First-principles data

Crystal	Symmetry	System	Theory	Remark	Result
Ga6TeSe3S2	-	sheet	r2SCAN	-	mean in-plane stiffness (2D Young's modulus) 77.36 N/m
HfTiC2	C2/m	+2.4% biaxial strain in the (100) plane	r2SCAN	-	calculated band-gap energy 0.00 eV
wurtzite AlN	P63mc	+1.5% uniaxial strain along [11-20], other dimensions held	PBE	-	energy relative to the unstrained structure 2.665 meV per atom; uniaxial stress (+ tensile, − compressive) 5.380 GPa
tetragonal K2SnBr6	P4/mnc	+2% uniaxial strain along [100], other dimensions held	MACE-MPA-0 (machine-learned potential)	-	energy relative to the unstrained structure 0.509 meV per atom; uniaxial stress (+ tensile, − compressive) 0.216 GPa
potassium zinc phosphide (K4ZnP2)	C222_1	+4.5% biaxial strain parallel to (001), zero out-of-plane strain	PBEsol	doubtful	direction-averaged hole mass mh (harmonic mean) 1.376 mₑ
ZnCdHgSe3	P3m1	-	PBEsol	-	polycrystalline shear modulus in the Voigt-Reuss-Hill approximation 17.12 GPa; E_VRH 46.46 GPa; elastic stiffness c11 78.75 GPa; elastic stiffness c12 40.80 GPa; elastic stiffness c13 38.89 GPa; elastic stiffness c33 94.28 GPa
In8N5P3	P3m1	+3% biaxial strain parallel to (0001), zero out-of-plane strain	PBE	-	average nearest-neighbor distance ⟨dNN⟩ 2.307 Å; minimum first-shell distance around In 2.196 Å; distance from In to its farthest first-shell neighbor 2.595 Å
Y4SbO4Cl	C2/m	-	RPBE	doubtful: it includes the strain energy of another functional's geometry	ΔEf -2.88 eV per atom
Ge2SSe	-	two-dimensional crystal	HSE06	-	calculated Eg^dir 1.951 eV
lithium manganese nickel oxide (Li4Mn3NiO8)	C2/m	-	PBE+U	-	volume per atom 9.2 Å³ per atom
calcium zinc oxide (CaZnO2)	P3m1	(0001) in-plane biaxial strain of -1%	PET-OMat-S (machine-learned potential)	-	volume per atom 11.9 Å³ per atom
SnC	P3m1	-	PBEsol	-	ΔEf 0.75 eV per atom